r2SCAN run on polar orthorhombic (Pca21) HfO2 with Nd on 6.25% of the cation sites and compensating vacancies on 1.56% of the O sites, Hf30Nd2O63 SQS (one configuration), (111) film, in-plane strain +2% biaxial, single domain, long axis labelled 1, polarization axis labelled 3 with its sense taken from the fluorite parent (remark: not checked against measurements) finished: piezoelectric tensor component e33 = -1.80 C/m², piezoelectric tensor component e31 = -3.54 C/m², piezoelectric tensor component e32 = -2.19 C/m², piezoelectric tensor component e15 = -0.63 C/m², piezoelectric tensor component e24 = 0.55 C/m²
r2SCAN+rVV10 run on polar orthorhombic (Pca21) HfO2 with Y on 6.25% of the cation sites and compensating vacancies on 1.56% of the O sites, Hf30Y2O63 SQS (one configuration), (111) film, in-plane strain -1% biaxial, single domain, long axis labelled 1, polarization axis labelled 3 with its sense taken from the fluorite parent (remark: not checked against measurements) finished: piezoelectric tensor component e33 = -1.42 C/m², piezoelectric tensor component e31 = -1.11 C/m², piezoelectric tensor component e32 = -1.38 C/m², piezoelectric tensor component e15 = -0.13 C/m², piezoelectric tensor component e24 = 0.64 C/m²
LDA run on polar orthorhombic (Pca21) HfO2 with Mg on 3.12% of the cation sites and compensating vacancies on 1.56% of the O sites, Hf31MgO63 SQS (one configuration), (001) film, in-plane strain +3% biaxial, single domain, long axis labelled 1, polarization axis labelled 3 with its sense taken from the fluorite parent (remark: not checked against measurements) finished: piezoelectric tensor component e33 = -2.23 C/m², piezoelectric tensor component e31 = -3.01 C/m², piezoelectric tensor component e32 = -1.90 C/m², piezoelectric tensor component e15 = -0.62 C/m², piezoelectric tensor component e24 = 0.40 C/m²
PBEsol run on wz-GaN with a cation-site B concentration of 20.8%, unstressed single-domain crystal, disorder represented by a single Ga38B10N48 quasirandom cell (remark: not checked against measurements; functionals disagree widely) finished: piezoelectric tensor component e33 = -0.17 C/m²
LDA run on wurtzite AlN alloyed with Ca and Ti at 8.33% and 8.33% of the cation sites, respectively, (0001)-oriented film at +3% biaxial strain, single Al40Ca4Ti4N48 special quasirandom structure, monodomain (remark: not checked against measurements) finished: piezoelectric tensor component e33 = 2.79 C/m², piezoelectric tensor component e31 = -0.52 C/m², piezoelectric tensor component e15 = -0.16 C/m², e31,f = -2.20 C/m²
LDA run on wz-GaN with a cation-site Gd concentration of 33.3%, unstressed single-domain crystal, disorder represented by a single Ga32Gd16N48 quasirandom cell (remark: not checked against measurements) finished: piezoelectric tensor component e33 = 1.69 C/m², piezoelectric tensor component e31 = -0.70 C/m², piezoelectric tensor component e15 = -0.38 C/m², e31,f = -1.61 C/m²
LDA run on wurtzite ZnO with a Mg cation site fraction of 25% and every dopant column along c fully occupied, no external stress, supercell composition Zn36Mg12O48, one polar domain (remark: not checked against measurements) finished: piezoelectric tensor component e33 = 1.39 C/m², piezoelectric tensor component e31 = -0.67 C/m², piezoelectric tensor component e15 = -0.51 C/m², e31,f = -1.42 C/m²
r2SCAN+rVV10 run on Ti-alloyed polar Pca2₁ ZrO2 with Ti on 12.5% of cation sites, Zr28Ti4O64 SQS (one configuration), (111) film, in-plane strain 0% biaxial, single domain, long axis labelled 1, polarization axis labelled 3 with its sense taken from the fluorite parent (remark: not checked against measurements) finished: piezoelectric tensor component e33 = -2.90 C/m², piezoelectric tensor component e31 = -4.31 C/m², piezoelectric tensor component e32 = -3.33 C/m², piezoelectric tensor component e15 = -0.56 C/m², piezoelectric tensor component e24 = 0.65 C/m²